Computed values

Formula  Space group  Functional  Calculated band gap [eV]  experiment
Cu3N  Pm-3m  DFT-r2SCAN  0.23  optical gap 1.92 eV (anti-ReO3, UV-vis absorption)